Calculations on Hf₃NiSi₄ (space group Pm) (+1.5% biaxial strain in the (010) plane) with PET-OMat-S (machine-learned potential) yield a volume of 16.5 Å³/atom.